Simulation summary

formula; symmetry; system; theory; remark; result
baddeleyite-type hafnium dioxide; -; Br replacing O, charge +2, spin 1/2, on the O site with 3 Hf at a mean 2.08 Å, about C1 symmetry, nucleus: O with 3 Hf at 2.12 to 2.30 Å and 1 Br at 2.34 Å, with the most spin; r2SCAN on HSE06 geometries; "this charge is never the stable one; in a test radical the isotropic part was over 25% off the all-electron value"; "a_iso(¹⁷O) -78.1 MHz; electron–nuclear dipolar coupling constant T for ¹⁷O (A∥ = A_iso + 2T) -83.9 MHz"
alpha-aluminium oxide; R-3c; defect pair of N replacing O and Zr replacing Al, charge +1, spin 1/2, about C1 symmetry, nucleus: O with 4 Al at 1.87 to 2.00 Å, 2.73 Å from the atom with the most spin; DD-PBE0 on HSE06 geometries; -; "a_iso(¹⁷O) -4.58 MHz; electron–nuclear dipolar coupling constant T for ¹⁷O (A∥ = A_iso + 2T) -3.12 MHz; C_Q(¹⁷O) 2.32 MHz; N↑ − N↓ in the atom's Voronoi cell 0.016 electrons"
monoclinic zirconium oxide; P2_1/c; Rh replacing Zr, charge +2, spin 3/2, about C1 symmetry, nucleus: O with 3 Zr at 2.18 to 2.25 Å and 1 O at 2.49 Å, 2.87 Å from the atom with the most spin; PBEsol on HSE06 geometries; a lower, rearranged state exists; "a_iso(¹⁷O) -6.53 MHz; electron–nuclear dipolar coupling constant T for ¹⁷O (A∥ = A_iso + 2T) -23.6 MHz; C_Q(¹⁷O) -6.04 MHz; N↑ − N↓ in the atom's Voronoi cell 0.490 electrons"
hafnium orthosilicate; I4_1/amd; defect pair of Ti replacing Hf and a vacant O site, charge +1, spin 1/2, about Cs symmetry, nucleus: O with 1 Si at 1.62 Å, 1 Ti at 2.07 Å and 1 Hf at 2.29 Å, 2.07 Å from the atom with the most spin, mean of 2 alike; DD-PBE0 on HSE06 geometries; -; "a_iso(¹⁷O) 5.11 MHz; electron–nuclear dipolar coupling constant T for ¹⁷O (A∥ = A_iso + 2T) -0.59 MHz; N↑ − N↓ in the atom's Voronoi cell 0.004 electrons"